According to r²SCAN+rVV10, GaN(10-10) (one NH2 per top Ga, one H per top N) after HCl adsorption of 8.1 nm⁻² (A = 0.99 nm² per surface cell) has a mean QTAIM (Bader) atomic charge of added H bonded to 1 N of 0.46 e and a d_H-N (avg.), added H bound to 1 N of 1.032 angstrom. At the binary-encounter-Bethe (BEB) theory on Hartree-Fock orbitals with an ωB97M-V threshold level, gaseous Ni(CO)3(py) (name: tricarbonyl(pyridine)nickel) (remark: not checked against measurements; its ionization threshold is unsure) shows a total electron impact ionisation cross-section at 8 eV of 0.228 Å², a total electron impact ionisation cross-section at 10 eV of 0.728 Å², a total electron impact ionisation cross-section at 12 eV of 1.50 Å² and a total electron impact ionisation cross-section at 15 eV of 2.85 Å². According to RPBE//rev-vdW-DF2, SiH2I2* dissociation to SiHI2* + H* on the (100) face of Ni-terminated δ-Ni2Si, axes chosen so that b < a < c, carrying 5.7 I per nm² (lateral cell area: 1.05 nm²) (remark: an adsorbed state may be short-lived; the reactant is unbound in this method, so this means little) has an activation barrier relative to the adsorbed reactant of 0.26 eV. At the G0W0@ωB97X-D3(BJ)//ωB97X-D3(BJ) level, gaseous SiCl3(dmp) (name: trichloro(3-dimethylaminopropyl)silane) shows an ionisation energy of occupied level 7, counted from the highest, degenerate levels grouped of 12.4 eV, an ionisation energy of occupied level 8, counted from the highest, degenerate levels grouped of 13.2 eV, an ionisation energy of occupied level 9, counted from the highest, degenerate levels grouped of 13.7 eV, an ionisation energy of occupied level 10, counted from the highest, degenerate levels grouped of 14.2 eV, an ionisation energy of occupied level 11, counted from the highest, degenerate levels grouped of 14.2 eV and an ionisation energy of occupied level 12, counted from the highest, degenerate levels grouped of 14.9 eV. According to r²SCAN, an O atom (bonded to 3 In; to 4 In without the defect; 3.00 Å from the defect) at an O vacancy with one H 3.9 Å away (charge -1; as H on metal; the missing O was bonded to 2 In and 1 Ga; the metals nearest to the vacant site are In at 1.6 Å, In at 2.0 Å, In at 2.9 Å, In at 3.5 Å and Ga at 3.5 Å) in reduced-density amorphous InGaZnO4 (ρ = 5.24 g cm⁻³) (remark: such values missed their lab check; a learned potential made the glass; metals trap two of the electrons, and in HSE06 such forms are almost never as stable as charge +1) has a ¹⁷O C_Q of 5.57 MHz and an asymmetry parameter η of the electric field gradient tensor of 0.23. At the r²SCAN molecular dynamics level, one impact of a neutral 50 eV Ar atom on α-quartz SiO2(0001) with 9.7 geminal silanols per nm², after 6.3 exchanges per nm² of OH for F (incident along the normal, aimed at a point 0.1 Å from the highest Si atom, on a line that passes 1.10 Å from F 0.1 Å above the top and 1.50 Å from O 0.4 Å below the top, slab at 0 K, depths below the host's highest atom, negative above it) (remark: one trajectory, not a mean) shows a projectile's kinetic energy 0.8 fs into the simulation of 50.02 eV, a projectile's kinetic energy 5 fs into the simulation of 49.87 eV, a projectile's kinetic energy 9.2 fs into the simulation of 48.39 eV, a projectile's kinetic energy 13.6 fs into the simulation of 40.58 eV, a projectile's kinetic energy 18.6 fs into the simulation of 25.73 eV and a projectile's kinetic energy 22.2 fs into the simulation of 12.58 eV. At the RPBE//r²SCAN+rVV10 level, the reaction O(surface) + 1/2 S2(g) → S(surface) + 1/2 O2(g) on initially bare tetragonal SrTiO3(001), SrO-ended, after replacing 14.9 O per nm² by S (A = 1.21 nm² per surface cell) (remark: not checked against measurements; a rebuilt layer, which a real surface needn't reach; the slab may be too thin) shows an avg. reaction energy, zero to current coverage of 1.83 eV. At the BEEF-vdW on rev-vdW-DF2 geometries level, an ordered monolayer of the alkyne C12H5F17 (R-C≡CH → RCC* + ½ H2, R = 1H,1H,2H,2H-perfluorodecyl) on bare Ag(111) substrate (grafting density 2.78 molecules/nm², 1 per simulation cell) (remark: this kind of calculation missed its lab check; such changes were mostly too negative) shows a WF shift vs. uncoated substrate of 0.42 eV. At the LAK on r²SCAN geometries level, an O atom (bonded to 1 In and 2 Ga; 3.68 Å from the defect) at an O vacancy holding two H (charge +2; as one H on metal and a hydroxyl; the missing O was bonded to 3 Ga; nearest metals Ga at 1.8 Å, Ga at 2.1 Å, Ga at 2.1 Å, Ga at 3.1 Å and Ga at 3.6 Å) in amorphous ternary oxide containing indium and gallium in a mole ratio of 1 to 5 (remark: such values missed their lab check; a learned potential made the glass) shows a ¹⁷O C_Q of 5.03 MHz. According to RPBE on r²SCAN geometries, Be interstitial migration in hafnium (space group P63/mmc, #194) (remark: not checked against measurements) has a solution energy at the highest saddle point, relative to bulk Be of 2.59 eV. According to RPBE ΔSCF on r²SCAN+rVV10 geometries, a surface Ir atom (bonded to 9 Ir, and to Ir of the adsorbate; level with the adsorbate-free surface's top heavy atom; one of 2 alike) beside intact adsorbed (1,5-cyclooctadiene)(ethylcyclopentadienyl)iridium on adsorbate-free Ir(111) (surface concentration Γ = 0.63 nm⁻²) (remark: its lab check passed, but had no case like this; partly dissociated, with a bond stretched by over 18%) has an Ir 4f7/2 BE (vs. EF, one-point calibration to experiment) of 60.44 eV and an Ir 4f7/2 BE shift from the substrate signal of -0.37 eV. At the LAK on r²SCAN geometries level, an O atom (bonded to 1 Ga and 3 Zn; 2.70 Å from the defect) at interstitial H (charge -1; as a hydroxyl; nearest metals Zn at 2.4 Å, Zn at 2.6 Å, Zn at 2.6 Å, Zn at 2.6 Å and Zn at 2.7 Å) in amorphous Ga-Zn oxide (Ga:Zn = 1:2) (remark: such values missed their lab check; a learned potential made the glass; metals trap two of the electrons, and in HSE06 such forms are almost never as stable as charge +1; includes a lasting rearrangement of the glass) shows a ¹⁷O C_Q of -2.02 MHz. At the r²SCAN+rVV10 level, orthorhombic antipolar Hf0.5Zr0.5O2 (space group No. 61, Pbca) containing gallium on 12.5% of its cation sites and charge-balancing oxygen vacancies on 3.12% of its O sites (in-plane cell vectors of the polar phase's (111) plane scaled by -2% biaxial strain, own orientation of lowest energy, one special quasi-random Hf14Zr14Ga4O62 cell) (remark: not checked against measurements) shows a computed VBM–CBM gap (counting any defect levels) of 4.4 eV. At the transition-state theory on r²SCAN+rVV10 with PBEsol's prefactor level, an In monomer on Ru(10-10) (remark: this method missed its lab check on barriers; the slab's magnetism may be an artefact) shows a hopping rate per path in the second easiest direction at 25 °C of 0.012 s⁻¹, a hopping rate per path in the second easiest direction at 100 °C of 8.7 s⁻¹, a hopping rate per path in the second easiest direction at 250 °C of 16000 s⁻¹ and a hopping rate per path in the second easiest direction at 400 °C of 1e+06 s⁻¹. According to rev-vdW-DF2, Co(CO)2 adsorbed on Al/Co-terminated CoAl(110) precovered with 6.6 Al(CH3) per nm² (0.91 nm² cell) (remark: this method missed its lab check on clean surfaces; the layer rearranges into a higher form than its reference, and a lower one may exist; an adsorbed state may be short-lived; a ligand is bound by another atom than usual) has a change in adsorbate binding energy from the clean surface (positive = weakened, negative = strengthened) of 0.28 eV. According to r²SCAN+rVV10, the surface obtained from clean α-Al2O3(1-102) by exchanging 6.6 O/nm² for 2 Br apiece (A = 1.22 nm² per surface cell) (remark: a rebuilt layer, which a real surface needn't reach) has a mean Bader charge on the unmodified surface, lifted Al bonded to 3 added Br of 2.58 e, a mean Bader charge of lifted surface Al bonded to 3 Br from the added atoms, after modification of 2.46 e, a ⟨d(Al–O)⟩ before modification (unbroken back bonds, lifted surface Al bound to 3 added Br) of 1.938 angstrom and an average post-modification Al–O bond distance over the unbroken backbonds of lifted surface Al coordinated to 3 added Br of 1.821 angstrom. At the rev-vdW-DF2 level, the band of the O-H stretch of OH bonded to three La (2 modes per cell) at the reacting site before the step O-H* + SiMe3(NMe2) → O-SiMe3* + HNMe2 on hydroxylated hexagonal La2O3(0001), with 10.0 OH per nm² (1.2 nm² cell) (remark: such values missed their lab check in r2SCAN+rVV10; one of several forms of this termination) shows an intensity-weighted mean harmonic frequency of 3685 cm-1. At the rev-vdW-DF2 level, the surface dissociation step CHC(CH)N* + * → CHCCH* + N* on Co/Si-terminated CoSi2(110) (remark: the surface itself rearranges) shows a TS C···N distance (bond cleavage) of 2.13 angstrom, a modulus of the imaginary harmonic frequency of the transition structure on a rigid slab of 278 cm-1, a transition-state net Bader charge of the adsorbate of -3.73 e and a zero-point energy correction to the forward activation energy of -0.06 eV. According to LDA, perovskite CaTiO3 with 1 Ca replaced by Sr and 1 Ti by Zr in a supercell of 8 formula units (single SQS, zero stress, space group P1) (remark: not checked against measurements) has a computed VBM–CBM gap of 2.4 eV. According to optB88-vdW on rev-vdW-DF2 geometries, an ordered monolayer of the phosphonic acid C11H26NO3P (R-PO(OH)2 → RPO3H* + ½ H2, R = 11-aminoundecyl) on bare Ta(110) substrate (grafting density 3.72 molecules/nm², 2 per simulation cell) (remark: not checked against measurements) has a ΔE_rxn per molecule (vs uncoated surface + gas, negative if favourable) of -4.52 eV. According to PBEsol + harmonic transition-state theory on rescaled r²SCAN geometries and vibrations, one additional B atom incorporated in an amorphous Ti37Al27C36 matrix (avg. over cells, w/o tunneling) (remark: not checked against measurements; a most stable site has a host atom moved to another place, and a lower one may have been missed; for H in metallic glasses such barriers are mostly above the measured ones; a learned potential made the glass; may be off by several orders of magnitude) has a diffusion coefficient at 25 °C as log₁₀(D/(m²/s)) of -47.5, a diffusion coefficient at 100 °C as log₁₀(D/(m²/s)) of -39.3 and a diffusion coefficient at 400 °C as log₁₀(D/(m²/s)) of -24.6. At the r²SCAN level, a Ga atom (bonded to 4 O at 1.82 to 1.86 Å) in amorphous ternary oxide containing indium and gallium in a mole ratio of 1 to 1 (quenched structure 7, no defects) (remark: such values missed their lab check; a learned potential made the glass) shows a gallium-71 quadrupolar coupling C_Q of -11.6 MHz and an asymmetry parameter η of the electric field gradient tensor of 0.30. According to r²SCAN+rVV10//rev-vdW-DF2, decomposition of adsorbed CCHCH2CCCHCHC to adsorbed CCH2CHC and adsorbed CCHCHC on Rh(211) with 5.6 preadsorbed O atoms per nm² (lateral cell area: 1.07 nm²) (remark: not checked against measurements; the surface itself rearranges; the layer rearranges into a higher form than its reference, and a lower one may exist; the search may have missed a lower arrangement of the layer; the slab's lower magnetic state isn't used) has an energy of reaction with all species adsorbed separately of -0.17 eV. At the LAK ΔSCF on r²SCAN geometries level, an N atom (bonded to 5 Ta at 2.02 to 2.32 Å; 2.3 Å from the defect's centre; 1.4 Å into the electrode from the electrode's outer plane) at interstitial O (3.2 Å into the electrode from the electrode's outer plane) in a stack of TaN(001)–amorphous HfO2–TaN(001) junction with O added at an areal density of 4.8 nm⁻² (remark: atoms' shifts narrowly missed their lab check; one small model of the interface; the stack has a lower, rebuilt form; includes a wider rearrangement of the stack) shows a N 1s chemical shift relative to the same atom in the absence of the defect of -1.22 eV.